Calculated properties

Task: estimate the hybrid DFT (HSE06) result for a neutral P vacancy (V_P) (site 2 of 4) in Cu4GaP10 (R3m) (periodic cell with 30 atoms).
Answer: average DOS within approximately ±0.4 eV of the Fermi level 0.196 states/eV per atom

Task: estimate the hybrid DFT (HSE06) result for a (10-10) slab of Ag2CrO2 (thickness: approx. 10 Å).
Answer: WF 4.59 eV

Q: What does DFT (r2SCAN) give for NiPS (Pca2_1)?
A: The length of lattice vector a is 5.524 Å, the unit cell dimension b is 5.566 Å and the c is 5.502 Å.

Task: estimate the DFT (LDA) result for HfZr4TiN6 (P4mm).
Answer: average DOS within approximately ±0.4 eV of the Fermi level 0.356 states/eV per atom